First-principles data

| Crystal | Symmetry | Method | Inverse range of the screening [Å⁻¹] |
|---|---|---|---|
| CdI2-type MgBr<sub>2</sub> | - | a fit to the RPA's screening (on r2SCAN's bands) | 1.22 |
| BaSr4O5 | I4/m | a fit to the RPA's screening (on r2SCAN's bands) | 1.36 |
| CaPb(BO<sub>3</sub>)<sub>2</sub> | R-3, rhombohedral | a fit to the RPA's screening (on r2SCAN's bands) | 1.42 |
| Cs<sub>2</sub>CaTe<sub>2</sub> | P-3m1, trigonal | a fit to the RPA's screening (on r2SCAN's bands) | 1.10 |